Calculated properties

r2SCANh gives CaBe7Cd8Ge16P32 in I-4 (spin-restricted) an atomic volume of 20 Å^3/atom.
r2SCAN+rVV10 predicts that PbAl2Ge2O8 in P-3 has an atomic volume of 15 Å^3/atom.
r2SCAN gives Zr6CoAs2 in P-62m an atomic volume of 19 Å^3/atom.
r2SCAN gives Ba2Al7Si in P4mm an atomic volume of 23 Å^3/atom.